First-principles data

According to r²SCAN+rVV10, Sr₅BiAs₂ (space group I4/mcm, No. 140) has a band gap pressure coefficient of 23.6 meV/GPa, a calculated ∂Eg/∂(ln V) of -0.81 eV, a calculated derivative of the smallest direct gap with respect to ln V of -0.01 eV, a logarithmic volume derivative of the magnetic moment of -0.05 and a modulus of hydrostatic compression of 34.3 GPa.
According to r2SCAN, Y₃HfRh₄ (space group P4/mmm, No. 123) has a CIE 1976 lightness of 71, a CIE a* of 5, a b* value of 11 and a chroma (C*ab) of 12.
According to HSE06, C₈H₆FNO (space group P2₁, No. 4) has a calculated energy gap of 4.05 eV.
According to HSE06, Nd(OH)Se (space group P2₁/m, No. 11) (remark: 4f levels left out) has a calculated energy gap of 3.02 eV.
According to HSE06, LiBaSbSe3 (space group Pbam) has a calculated energy gap of 2.21 eV.
At the r2SCAN level, TiCr2Si6 (space group C222) shows a Ti 3d partial density of states at the Fermi level per eV per Ti atom of 0.47, a Cr 3d partial density of states at the Fermi level per eV per Cr atom of 0.67 and a Si 3p partial density of states at the Fermi level per eV per Si atom of 0.051.
According to r²SCAN+rVV10, C7H14CdN2O11P2 (space group P-1) has a mean net atomic charge of N from Bader analysis of -1.34 e, a mean net atomic charge of H from Bader analysis of 0.48 e, a mean net atomic charge of Cd from Bader analysis of 1.44 e, a mean net atomic charge of C from Bader analysis of 0.36 e, a mean net atomic charge of P from Bader analysis of 3.65 e and a mean net atomic charge of O from Bader analysis of -1.39 e.
According to r2SCAN, YCu₆Al₅ (space group Fddd, No. 70) has a bare Drude plasma energy of 3.76 eV, a smallest principal value of unscreened ħω_p of 3.56 eV, a lowest-energy plasmon of 15.66 eV, a −ε1/ε2 at 633 nm of 0.06, a solar absorptance of an opaque sample of 38 % and a daylight transmittance of a 10 nm film of 18 %.
At the r2SCAN level, Nb₂Pd₈Ge (space group Immm, No. 71) shows an ε2 at 0.5 eV excluding the intraband (Drude) term of 42, an ε2 at 0.75 eV excluding the intraband (Drude) term of 34, an ε2 at 1 eV excluding the intraband (Drude) term of 32, an ε2 at 1.25 eV excluding the intraband (Drude) term of 28, an ε2 at 1.5 eV excluding the intraband (Drude) term of 25 and an ε2 at 2 eV excluding the intraband (Drude) term of 33.
At the HSE06 level, Fr₄TeSe (space group P4/mmm, No. 123) shows a calculated energy gap of 2.09 eV.
According to r2SCAN, SrAu₂In₂ (space group Pnma, No. 62) has a hyperbolic spectral bandwidth Δ(ħω) of 0.00 eV and an avg. Im ε_inter for λ from 800 to 2500 nm of 47.
According to r²SCAN+rVV10, BaPtTe (space group P6̄m2, No. 187) has a rigidity modulus of 30.2 GPa, a modulus of elasticity in tension of 78.6 GPa, a transverse contraction ratio of 0.30, a volumetric mass density of 8.89 g/cm³, a modulus of hydrostatic compression of 62.7 GPa and a universal anisotropy index A^U of 0.37.